MgCeLuGe2 (space group Cmmm) | r2SCAN+D3(BJ) | density of states within about 0.4 eV of the Fermi energy 0.776 states/eV per atom | spin polarisation in the vicinity of the Fermi level 60.23 % | maximum local spin moment 0.768 μB
α-tin monoxide | LDA+SOC | density of states within about 0.4 eV of the Fermi energy 0.054 states/eV per atom
Zr3Ag3In2 (space group Pmm2), zinc-on-indium substitution (site 2 of 2), substituted fraction x = 1/8 | DFT-PBE | density of states within about 0.4 eV of the Fermi energy 0.800 states/eV per atom
Be5Zr (space group P6/mmm), neutral Be vacancy (8-fold site), 54-atom cell | DFT-PBE | density of states within about 0.4 eV of the Fermi energy 0.293 states/eV per atom